According to r²SCAN, the Zn2Ca3S5 (10-13) surface (P3m1) has a γ_surf of 0.57 J/m^2.